Calculated properties

Crystal & Space group & Method & Result \\
\hline
KAl(CO3)2 & P-3m1 & r²SCAN+rVV10 & calculated smallest direct gap 3.74 eV \\
U$_{3}$MnSb$_{5}$ & P6$_{3}$/mcm, hexagonal & r²SCAN & D$_{calc}$ 9.90 g/cm³; energy relative to the most stable decomposition products -37 meV atom⁻¹; cohesive energy E$_{c}$ 4.19 eV/atom; density of states at the Fermi level 0.53 per eV per atom \\
Ta$_{5}$W$_{3}$PdS & P4/nmm, tetragonal & GGA-PBE & D$_{calc}$ 15.58 g/cm³; energy relative to the most stable decomposition products 13 meV atom⁻¹; cohesive energy E$_{c}$ 7.55 eV/atom; density of states at the Fermi level 0.57 per eV per atom \\
CrWCl6 & Cm & r²SCAN & largest atomic magnetic moment 2.70 μ_B; magnetisation μ$_{0M}$ 0.25 T \\
LiRhS$_{2}$ & P$\bar{3}$m1, trigonal & DD-r²SCANH with spin-orbit coupling & DD-r²SCANH E$_{g}$(min. direct) − E$_{g}$(fundamental) 0.23 eV \\
KNb3O6 & P6322 & HSE & calculated band gap E$_{g}$ 0.87 eV \\
Ra$_{2}$FeO$_{4}$ & C2/m, monoclinic & r²SCAN & D$_{calc}$ 7.36 g/cm³; energy relative to the most stable decomposition products 41 meV atom⁻¹; cohesive energy E$_{c}$ 5.01 eV/atom \\
Li$_{3}$OF & R3c, rhombohedral & HSE & calculated band gap E$_{g}$ 6.70 eV \\